DFT results

Compound, Space group, Case, Functional, Remark, ΔHf [eV/atom], measured
Hf2ZrN, Cmmm, -, SevenNet-l3i5 (machine-learned potential), -, -0.90, -
Cs2TaBrCl3I2, "Fmm2, orthorhombic", -, r2SCAN, -, -1.66, -
Sc4Y4As4BiSb3, "R3m, rhombohedral", -, PBEsol, -, -1.24, -
V6Cr5Al, Immm, -, HSE06, -, 0.26, -
Nb4CoAs, "P4/mcc, tetragonal", -, vdW-DF-C09, doubtful: it includes the strain energy of another functional's geometry, -0.30, -
Ti2FePdSb2, "I-42d, tetragonal", -, r2SCAN, -, -0.59, -
Mg3AuAg2, "P4/mmm, tetragonal", -, mBEEF, doubtful: it includes the strain energy of another functional's geometry, -0.47, -
Y3PtIn5, P-62m, -, r²SCAN+SOC, doubtful: it includes the strain energy of another functional's geometry, -0.80, -
Pb8Cd2SeS5Te4, "Cm, monoclinic", -, r2SCAN, -, -0.58, -
Pd6InBi2, P-62m, -, PBEsol, -, -0.32, -
Cd4HgS2Se3, "Cm, monoclinic", -, r2SCAN, -, -0.65, -
CsRbPb2Bi2, "Imm2, orthorhombic", -, PET-OMAD-S (machine-learned potential), -, -0.29, -
Nb2Ir2GaBi, "I-42d, tetragonal", -, HSE06, -, -0.57, -
Mg2ZnHgSi4As8, Pm, -, r2SCAN, -, -0.19, -
TiSn2S2Te4, "C2/m, monoclinic", -, rev-vdW-DF2, -, -0.40, -
KScS2, "R-3m, rhombohedral", -, LDA, doubtful: it includes the strain energy of another functional's geometry, -1.98, -
Ti6Si2CN2, "C2, monoclinic", -, PBEsol, -, -0.89, -
Ti4CO, I41md, -, SOGGA, doubtful: it includes the strain energy of another functional's geometry, -1.35, -
AuAsTe, "P2_1/c, monoclinic", -, PBEsol, -, 0.01, -
MnIrCl6, "C2, monoclinic", "sheet, 1L", LDA, doubtful: it includes the strain energy of another functional's geometry, -0.85, -
CsGeTaS5, "P-1, triclinic", -, HSE06, -, -0.98, -
PtNb2Te6, "C2/m, monoclinic", -, HSE06, doubtful: it includes the strain energy of another functional's geometry, -0.53, -
Mo2C, "Pnnm, orthorhombic", -, HSE06, doubtful: it includes the strain energy of another functional's geometry, -0.14, "Mo2C (phase not stated): formation enthalpy -10.9 kcal/mol, or -0.158 eV/atom (298 K)"
Ba3ZrRu2O9, P63/mmc, -, PBEsol, -, -2.41, -